First-principles data

We ran r2SCAN+SOC on GaAl4PSb4 [R3m] (+3% biaxial strain in the (0001) plane) and found that its strain energy is 19.03 meV/atom and its ⟨σ∥⟩ (tension positive) is 3.530 GPa.